## Gd$_{6}$C$_{3}$Cl$_{5}$ in C2/m, monoclinic
r2SCAN results
ΔE$_{f}$: -1.6 eV/atom

## intermetallic Zr$_{4}$RhPd$_{3}$ in Pm, monoclinic
r2SCAN results
ΔE$_{f}$: -0.7 eV/atom

## niobium chromium ruthenium boride Nb$_{5}$CrRu$_{10}$B$_{4}$ in P4/m, tetragonal
r2SCAN results
ΔE$_{f}$: -0.5 eV/atom

## NaLuPdO3 in C2/m
r2SCAN results
ΔE$_{f}$: -2.1 eV/atom